At the PET-MAD-S 1.6 (machine-learned potential) level, FrNa₂AsS₄ (I4̄2m, No. 121) shows a bulk modulus K of 24 GPa.
At the PET-OMat-S (machine-learned potential) level, the scandium aluminum nitride ScAl₅N₆ (P4̄m2, No. 115) shows a cell volume per atom of 11.3 A^3/atom.
According to r2SCAN, CuNiSb (P4/nmm) has a theoretical density of 8.796 g/cm3, a ⟨d_NN⟩ of 2.556 Å, an a of 3.951 Å, a unit-cell edge length c of 5.903 Å and an average Cu-site bond length (13 nearest neighbors) of 2.993 Å.
At the SevenNet-0 (machine-learned potential) level, intermetallic ScNi₄Ga (F4̄3m, No. 216) shows a softest optical mode frequency at q = 0 (negative if unstable) of 67.38 1/cm.
According to HSE06, Ba2ZnAgN (P4/mmm) (remark: without LO-TO splitting) has a maximum zone-center phonon frequency (no LO-TO splitting) of 591 1/cm.
According to vdW-DF2, Sr₄GeSe₅ (I4, No. 79) has a formation enthalpy of -1.82 eV per atom.
At the PBEsol+DMFT level, NiPtAl2 (P4/mmm) shows a largest paramagnetic-state d-shell local moment at long times of 0.070 μB, a maximum instantaneous local moment of a d shell of 0.948 μB and a quasiparticle mass enhancement of 1.131.
At the PBEsol level, Rb₂ThCl₄IBr (Cm, No. 8) shows a formation enthalpy of -2.03 eV per atom.